DFT results

When H-saturated 4H-SiC(0001) (one H on each topmost Si) after 6.1 HCl/nm² of adsorption (0.98 nm^2 surface supercell) is calculated with HSE06//r²SCAN+rVV10 (remark: a rebuilt layer, which a real surface needn't reach; on the hexagonally stacked one of this polytype's two terraces; r2SCAN+rVV10 missed its lab check on level shifts), the VBM of the upper half of the slab vs. vacuum is -7.43 eV and the E_LUMO − E_vac for the upper half of the slab is -3.67 eV.